Calculated properties

Crystal; Symmetry; System; Method; Result
intermetallic HfTiZnCu; P4mm, no. 99; cell parameters taken from HfTiAuCu; PBEsol; "resistivity–mean free path product in the basal plane 13.19 10⁻¹⁶ Ω m²; product of resistivity and electron mean free path along the c direction 43.65 10⁻¹⁶ Ω m²"
cubic NZr; -; +3% equibiaxial strain in (111), other strain components zero; r2SCAN+D3(BJ); "resistivity–mean free path product in the basal plane 6.966 10⁻¹⁶ Ω m²; product of resistivity and electron mean free path along the c direction 7.029 10⁻¹⁶ Ω m²; E_strain 38.56 meV per atom; avg. in-plane stress (+ = tension) 16.25 GPa"
strontium magnesium zinc silicide (SrMgZn2Si2); P-3m1, no. 164; -; PBEsol; "resistivity–mean free path product in the basal plane 26.86 10⁻¹⁶ Ω m²; product of resistivity and electron mean free path along the c direction 40.91 10⁻¹⁶ Ω m²; Voigt-Reuss-Hill Poisson ratio ν_VRH 0.263; longitudinal acoustic velocity (polycrystalline average) 4.939 km s⁻¹; transverse wave speed cT in a polycrystalline solid 2.802 km s⁻¹; Debye temperature ΘD from the average sound velocity 344.8 K"
intermetallic ScCu2; P6/mmm, no. 191; -; PBEsol; "resistivity–mean free path product in the basal plane 7.405 10⁻¹⁶ Ω m²; product of resistivity and electron mean free path along the c direction 12.61 10⁻¹⁶ Ω m²"